Simulation summary

Calculations on Cu substituting for Zn in orthorhombic ZnGeN2 [Pna21] (1 in 8) with GGA-PBEsol yield a total spin magnetic moment of the cell of 1 μB and a largest local magnetic moment (spin contribution) of 0.457 μB. With GGA-PBEsol, we obtain for indium at the vanadium position in NbVO5 [Pnma] (1-in-4 replacement) (remark: doubtful) a total spin magnetic moment of the cell of 1.986 μB. With HSE, we obtain for a neutral gold vacancy (site 4 of 5) in CrAu12In3 [P4/mmm] (32-atom supercell) a total spin magnetic moment of the cell of 9.08 μB and a largest local magnetic moment (spin contribution) of 4.157 μB. With r²SCAN+rVV10, we obtain for a neutral cadmium vacancy in Rb2Cd2SSe2 [C2/m] (28-atom supercell) a total spin magnetic moment of the cell of 1.951 μB and a largest local magnetic moment (spin contribution) of 0.408 μB. Calculations on a neutral sulfur vacancy (next to 3 In and 1 Mg) in Mg2TiIn3S8 [R-3m] (28-atom supercell) with r²SCAN+rVV10 yield a total spin magnetic moment of the cell of 2 μB and a largest local magnetic moment (spin contribution) of 0.828 μB. With r²SCAN, we obtain for a neutral tantalum vacancy in NiTaO4 [I4_1md] (36-atom supercell) a total spin magnetic moment of the cell of 7 μB and a largest local magnetic moment (spin contribution) of 0.960 μB. Calculations on a neutral niobium self-interstitial in Li2BaNb2O7 [I4/mmm] (24-atom supercell) with HSE (remark: doubtful) yield a total spin magnetic moment of the cell of 0.000 μB and a largest local magnetic moment (spin contribution) of 0.001 μB. With GGA-PBEsol, we obtain for magnesium at the copper position (site 2 of 3) in Co2NiCu3Al6 [P1] (1-in-9 replacement) (remark: doubtful) a total spin magnetic moment of the cell of 0.521 μB. Calculations on K substituting for La in LaNiO2 [P4/mmm] (1 in 8) with HSE03 yield a total spin magnetic moment of the cell of 5.926 μB and a largest local magnetic moment (spin contribution) of 0.828 μB. Calculations on tellurium at the bromine position (site 1 of 2) in SbBrCl3 [P1] (1-in-6 replacement) with LDA yield a total spin magnetic moment of the cell of 1 μB and a largest local magnetic moment (spin contribution) of 0.722 μB. With HSE12, we obtain for Mn substituting for Mg in Mg2Sc6O [Fm-3m] (1 in 8) a total spin magnetic moment of the cell of 0.629 μB and a largest local magnetic moment (spin contribution) of 4.470 μB. With GGA-PBEsol, we obtain for selenium at the iodine position in rock salt LiI (1-in-27 replacement) a total spin magnetic moment of the cell of 1 μB and a largest local magnetic moment (spin contribution) of 0.197 μB.